## MgAgBi (#62), (101) surface plane
r²SCAN+rVV10 results
work function: 3.87 eV

## Sc2NiCu (#11), (10-2) surface plane, ISPIN = 1
DFT-r2SCAN results
work function: 3.45 eV

## Mo2O3 (#127), (100) surface plane
DFT-r2SCAN results
work function: 5.65 eV

## TaMn2Fe6 (#148), (5-1-43) surface plane
DFT-r2SCAN results
work function: 4.00 eV

## TiTc (#221), (211) surface plane
DFT-r2SCAN results
work function: 3.97 eV

## VMo (#74), (114) surface plane
DFT-r2SCAN results
work function: 4.26 eV

## MnSb2 (#205), (302) surface plane
DFT-r2SCAN results
work function: 4.48 eV

## Zr5CSb3 (P63/mcm), (0001) surface
DFT-r2SCAN results
work function: 3.26 eV

## ThMnAl (#74), (103) surface plane
DFT-r2SCAN results
work function: 3.52 eV

## Heusler Co2MnSi (#225), (210) surface plane
DFT-r2SCAN results
work function: 4.23 eV

## D019 Fe3Ga, (10-10) surface plane
DFT-r2SCAN results
work function: 4.62 eV

## MnFeCo (#63), (001) surface plane
DFT-r2SCAN results
work function: 4.63 eV